Calculated properties

Within r2SCAN+rVV10, the (11-1) surface of Au2Ga2Te3Se (C2) is found to have a surface energy per unit area of 0.31 J/m^2.

a (20-21)-oriented SrPd3In2 surface (P6/mmm) was studied in r2SCAN+rVV10, where its surface energy per unit area equals 1.23 J/m^2.

Within PBEsol, a (201)-oriented SrRh3P2 surface (C2/m) is found to have a surface energy per unit area of 1.50 J/m^2.

a (112)-oriented Os3PtAl4 surface (Pmmm) was studied in r2SCAN, where its surface energy per unit area equals 2.39 J/m^2.

a (101)-oriented CsLiUF8 surface (I-4) was studied in r2SCAN (remark: may be polar), where its surface energy per unit area equals 0.24 J/m^2.

Within r2SCAN, the (201) surface of Sc4CN (C2/m) is found to have a surface energy per unit area of 1.46 J/m^2.

a (10-11)-oriented Sr2Mg7 surface (R-3m) was studied in r2SCAN, where its surface energy per unit area equals 0.68 J/m^2.

a (011)-oriented Mg4GaAl3Cr4S16 surface (P2/m) was studied in r2SCAN, where its surface energy per unit area equals 1.21 J/m^2.

a (10-14)-oriented ordered SrSe0.5S0.5 surface (R-3m) was studied in r2SCAN+rVV10, where its surface energy per unit area equals 0.54 J/m^2.

Within r2SCAN+U, the (201) surface of Mg2MnNb2O8 (C2/c) is found to have a surface energy per unit area of 1.14 J/m^2.

The (11-1) surface of Sr2V3O9 (Cc) was studied in r2SCAN+U+rVV10, where its surface energy per unit area equals 0.92 J/m^2.

The (001) surface of SrWO4 (P21/c) was studied in r2SCAN+rVV10, where its surface energy per unit area equals 0.56 J/m^2.

Within r2SCAN, a (001)-oriented Ho2InSe surface (P4/nmm) (remark: perhaps lowered by a distortion) is found to have a surface energy per unit area of 0.59 J/m^2.

Within r2SCAN, a (10-11)-oriented Ti5Sn3O surface (P6_3/mcm) is found to have a surface energy per unit area of 1.43 J/m^2.

a (132)-oriented Ga5As3Te3 surface (Pmm2) was studied in r2SCAN, where its surface energy per unit area equals 0.52 J/m^2.

Within r2SCAN, a (100)-oriented Pd7Ge surface (Fm-3m) is found to have a surface energy per unit area of 1.58 J/m^2.